InGa2AlAs4 [R3m], Hg substituting for Ga (site 1 of 4), 1 in 12 by r²SCAN+D3(BJ) (remark: doubtful: it includes the strain energy of another functional's geometry) => substitution energy 1.68 eV
Sc2InN3 [P-3m1], Zn substituting for In, under +3% of biaxial strain in the (0001) plane ({111} on the underlying cubic axes), 1 in 4 by r2SCAN (remark: doubtful: it includes the strain energy of another functional's geometry) => substitution energy 1.33 eV
Sr3Hf2TaO9 [P4/mmm], point defect N_O (site 2 of 4), 1 in 18 by r2SCAN => substitution energy 2.20 eV
GeSi5 [P-1], point defect Al_Ge, 1 in 4 by PBE (remark: doubtful) => substitution energy 0.72 eV
Mg3Sb2 [P-3m1], point defect Li_Mg (7-fold site), 1 in 27 by PBEsol+D3(BJ)-ATM => substitution energy 0.02 eV
BiSbSTe2 [R3m], point defect Br_S, 1 in 7 by MACE-MPA-0+D3(BJ) (machine-learned potential) => substitution energy -0.09 eV
rock-salt SnP [Fm-3m], point defect Sb_Sn, 1 in 16 by PET-OMat-S (machine-learned potential) => substitution energy 0.25 eV
Nb2AsP [P1], point defect Hf_Nb (site 2 of 4), 1 in 12 by PBEsol => substitution energy -0.19 eV
Mg2Zn3O5 [R3m], point defect As_O (site 3 of 5), 1 in 20 by SevenNet-l3i5 (machine-learned potential) => substitution energy 4.85 eV
Zn3PbSn2P6 [P-4m2], point defect Se_P (site 2 of 3), 1 in 12 by PET-OMAD-S (machine-learned potential) => substitution energy -0.22 eV
Ga2NP [P3m1], point defect C_P, 1 in 9 by PBEsol => substitution energy 1.15 eV
Cd2SSe [R-3m], point defect Cl_S, 1 in 7 by PBE+D3(BJ) (remark: doubtful: it includes the strain energy of another functional's geometry) => substitution energy -0.83 eV